| Compound | Space group | Case | Method | Remark | Free-to-bound emission linewidth at 0 K (electron capture in charge state +2) [eV] |
|---|---|---|---|---|---|
| monoclinic hafnium oxide | P2$_1$/c | nitrogen substitutional on oxygen (NO), at the O site with 3 Hf neighbors (average distance 2.08 Å), spin moment 1 μB in the +2 charge state and 0 μB in the +1 charge state, with the +1 charge state in a metastable structure | DD-r2SCAN | it has rearranged away from the named sites; one charge is never the lowest (negative U); such values missed their lab check | 0.46 |